Simulation summary

Within LDA, Sc15Mo3N16F2 [P-1] (two solute atoms near each other) (remark: doubtful: it includes the strain energy of another functional's geometry) is found to have an E(pair) − E(isolated defects) of 0.575 eV.

Li10Ga2SeS7 [Cm] (two solute atoms near each other) was studied in r2SCAN+SOC (remark: doubtful: it includes the strain energy of another functional's geometry), where its E(pair) − E(isolated defects) equals -0.029 eV.

Pt3BSi8P6 [P1] (far pair) was studied in r2SCAN+rVV10, where its E(pair) − E(isolated defects) equals 0.697 eV.

Within r2SCAN, Mg4Al7Ge [C2] (far configuration) (remark: doubtful) is found to have an E(pair) − E(isolated defects) of -0.154 eV.

Within r2SCAN, Ta2Sn4Pt2PSe15 [Pm] (intermediate defect pair) (remark: doubtful: it includes the strain energy of another functional's geometry) is found to have an E(pair) − E(isolated defects) of -0.270 eV.

Al13Ge2P10Sb5 [P1] (middle pair) was studied in HISS (remark: doubtful: it includes the strain energy of another functional's geometry), where its E(pair) − E(isolated defects) equals -0.249 eV.

Within PBEsol, NiSb7Te6 [Cm] (far configuration) (remark: doubtful) is found to have an E(pair) − E(isolated defects) of -0.493 eV.

Within PBEsol, Ti11PbAu4 [I41/amd] (far configuration) (remark: doubtful) is found to have an E(pair) − E(isolated defects) of -0.162 eV.

Within PET-MAD-S 1.6 (machine-learned potential), La6Cu3Zn10In2Ga9 [P2] (far configuration) is found to have an E(pair) − E(isolated defects) of 0.098 eV.

Cu2As2ClF9 [P1] (intermediate defect pair) was studied in r2SCAN+D3(BJ) (remark: not the ground state; doubtful: the reference from which the result counts may be unsound), where its E(pair) − E(isolated defects) equals -0.274 eV.

Within GFN1-xTB (tight binding), Zr2Pt4S6AsSe5 [Cm] (far configuration) (remark: doubtful: it includes the strain energy of another functional's geometry) is found to have an E(pair) − E(isolated defects) of 0.215 eV.

Ti8MoSi3C3 [P1] (two solute atoms near each other) was studied in r2SCAN (remark: doubtful: the reference from which the result counts may be unsound), where its E(pair) − E(isolated defects) equals 0.032 eV.

In4Ga4SiP5Sb2 [Cm] (two solute atoms near each other) was studied in r2SCAN+rVV10 (remark: doubtful: it includes the strain energy of another functional's geometry), where its E(pair) − E(isolated defects) equals -0.404 eV.

Within HSE06, Ba4CuPt7 [P2/m] (far configuration) (remark: doubtful: it includes the strain energy of another functional's geometry) is found to have an E(pair) − E(isolated defects) of 0.004 eV.

Ta7Nb7V7C12P2 [R3] (far configuration) was studied in PBEsol (remark: doubtful: the reference from which the result counts may be unsound), where its E(pair) − E(isolated defects) equals -0.634 eV.

Within HSE06, YZr5Ti6Ir6 [P-1] (far configuration) (remark: doubtful: it includes the strain energy of another functional's geometry) is found to have an E(pair) − E(isolated defects) of 0.026 eV.

Ag4Zn2Sn2S2Te5I [P1] (two solute atoms near each other) was studied in r2SCAN (remark: doubtful), where its E(pair) − E(isolated defects) equals -0.546 eV.

Within vdW-DF2, In9Ga3SbSe11 [P-62m] (intermediate defect pair) (remark: doubtful: it includes the strain energy of another functional's geometry) is found to have an E(pair) − E(isolated defects) of -0.228 eV.

Nb9Te16Se2 [Cm] (far configuration) was studied in HSE06 (remark: doubtful: it includes the strain energy of another functional's geometry), where its E(pair) − E(isolated defects) equals -0.096 eV.

Within HISS, Ba7LaBi2Se4 [Pm] (two solute atoms near each other) (remark: doubtful: it includes the strain energy of another functional's geometry) is found to have an E(pair) − E(isolated defects) of -0.195 eV.

Within PBEsol, Ag4Cu4Ti2SeS7 [C2] (two solute atoms near each other) is found to have an E(pair) − E(isolated defects) of -0.004 eV.

Hg7BiO8 [Cm] (two solute atoms near each other) was studied in rVV10, where its E(pair) − E(isolated defects) equals -0.168 eV.

Within optPBE-vdW, Mg4Pd9AuP4 [Cm] (far configuration) (remark: doubtful: it includes the strain energy of another functional's geometry) is found to have an E(pair) − E(isolated defects) of 0.673 eV.

Within HISS, SrHf14Si9 [C2/m] (intermediate defect pair) (remark: doubtful: it includes the strain energy of another functional's geometry) is found to have an E(pair) − E(isolated defects) of 0.066 eV.